According to DFT-r2SCAN, Al$_5$C$_3$N (P6$_3$/mmc, no. 194) (T/K = 300) has a 50% thermal conductivity accumulation frequency of 153 1/cm and a 90% thermal conductivity accumulation frequency of 392 1/cm.
According to r2SCAN + spin-orbit coupling, p-type carriers in matlockite-type NdOCl has a S (600 K, doping 1e+18 cm⁻³) of 839 μV K⁻¹, a S (600 K, doping 1e+19 cm⁻³) of 641 μV K⁻¹, a S (600 K, doping 1e+20 cm⁻³) of 443 μV K⁻¹ and a S (600 K, doping 1e+21 cm⁻³) of 247 μV K⁻¹.
At the DFT-r2SCAN level, 2H-CuAlO2 (P63/mmc) shows a sum of the elastic compliance constants s$_{11}$ and s$_{12}$ at 0 K of 2.75 1/TPa, an elastic compliance S$_{13}$ at 0 K of -0.41 1/TPa and an elastic compliance S$_{33}$ at 0 K of 1.85 1/TPa.
At the DFT-r2SCAN level, CsPbF3 (R3c) (remark: signs depend on the cell's orientation) shows a piezo constant e15 of 0.34 C m⁻², a piezo constant e22 of 0.61 C m⁻², a piezo constant e31 of 0.59 C m⁻² and a piezo constant e33 of 0.05 C m⁻².